Computed values

HSE06 hybrid DFT gives ZrAgZn [P-6m2] (remark: doubtful) an electronic density of states near the Fermi level (within about 0.2 eV) of 0.523 states/eV per atom.